{"compound": "diantimony triselenide", "space_group": "Pnma", "system": "two-dimensional crystal, layer number N = 1", "method": "PBE+D3(BJ)", "E_vac − E_CBM [eV]": 4.36, "measured": "Sb2Se3 (Pnma): electron affinity = 4.15 eV"}
{"compound": "(100)-oriented ordered Ba1.5Sr0.5Bi surface", "space_group": "Immm", "system": "film 10.6 angstroms in thickness", "method": "DFT (PBEsol)", "E_vac − E_CBM [eV]": 1.24}
{"compound": "(010)-oriented Ga2 Ge1 O7 Si1 surface", "space_group": "Cm", "system": "film 8.1 angstroms in thickness", "method": "DFT (PBE)", "E_vac − E_CBM [eV]": 5.47}
{"compound": "(110)-oriented chalcopyrite copper thiogallate surface", "system": "film 7.6 angstroms in thickness", "method": "DFT (PBE)", "E_vac − E_CBM [eV]": 4.09}
{"compound": "(11-20)-oriented Al1 As3 Ga1 In1 surface", "space_group": "P3m1", "system": "film 10.3 angstroms in thickness", "method": "HSEsol", "E_vac − E_CBM [eV]": 4.16}
{"compound": "brookite (titanium(IV) oxide)", "system": "(010)-oriented surface, film 9.2 angstroms in thickness", "method": "PBE+U", "E_vac − E_CBM [eV]": 4.73, "measured": "TiO2 (rutile, P42/mnm): electron affinity = 3.9 eV (approximate)"}
{"compound": "(11-20)-oriented In1 Na1 S2 surface", "space_group": "R-3m", "system": "film 7.6 angstroms in thickness", "method": "DFT (PBEsol)", "E_vac − E_CBM [eV]": 3.41}
{"compound": "(010)-oriented Al1 As3 Ga2 surface", "space_group": "Imm2", "system": "film 18.1 angstroms in thickness", "method": "optB88-vdW", "E_vac − E_CBM [eV]": 4.38}
{"compound": "(110)-oriented chalcopyrite copper indium selenide surface", "space_group": "I-42d", "system": "film 8.3 angstroms in thickness", "method": "DFT (PBE)", "E_vac − E_CBM [eV]": 4.41, "measured": "CuInSe2 (chalcopyrite, I-42d): electron affinity = 4.58 eV (300 K)"}
{"compound": "Al4P2AsSb", "space_group": "Cm", "system": "(010) surface, 8.1 Å film", "method": "DFT (PBE)", "E_vac − E_CBM [eV]": 4.22}
{"compound": "(0001)-oriented hexagonal lutetium sesquioxide surface", "system": "film 17.3 angstroms in thickness", "method": "r2SCAN+D3(BJ)", "E_vac − E_CBM [eV]": 2.35, "measured": "Lu2O3 (Ia-3): electron affinity = 2 eV"}
{"compound": "(010)-oriented ordered In0.4Ga0.2Al0.4P surface", "space_group": "Cm", "system": "film 7.9 angstroms in thickness", "method": "DFT (r2SCAN)", "E_vac − E_CBM [eV]": 4.08}